Simulation summary

With HSE, we obtain for H interstitial near the Si(001) interface with Si$_{3}$N$_{4}$ (1.5 Å into the amorphous Si3N4 from interface 1, bonded to 1 N at charge +1, bonded to 1 Si at charge -1, Fermi level at the VBM of Si, against H2 molecules) (remark: one site in one model; not checked against measurements) a formation energy of the defect with charge q = +1 of -0.39 eV and a formation energy of the defect with charge q = -1 of 1.68 eV.
Calculations on a missing Si atom close to the HfO$_{2}$/Si(001) heterointerface (3.1 Å into the Si from interface 1, the upper (001) face of Si against HfO2, at a site bonded to 4 Si, Fermi level at the VBM of Si, against Si) with r²SCAN (remark: one site in one model; not checked against measurements) yield a formation energy of the defect with charge q = -1 of 4.21 eV and a formation energy of the defect with charge q = -2 of 4.98 eV.
With RPBE//rev-vdW-DF2, we obtain for Mo(C$_{6}$H$_{6}$)* on CN-precovered Mo(110), 4.5 CN nm⁻² (periodic surface cell of 1.12 square nanometres) (remark: the same calculation in rev-vdW-DF2 missed its lab check on clean surfaces; the layer rearranges into a higher form than its reference, and a lower one may exist) a formation energy E$_{f}$ with respect to solid molybdenum and gaseous CH$_{4}$ and H$_{2}$ of 6.39 eV.
With r2SCAN+rVV10//rev-vdW-DF2, we obtain for the CH$_{3}$CC adsorbate on an ε-TaN(10-11) slab with N termination (remark: the same calculation in rev-vdW-DF2 missed its lab check) a formation energy relative to CH$_{4}$(g) and H$_{2}$(g) of 2.50 eV.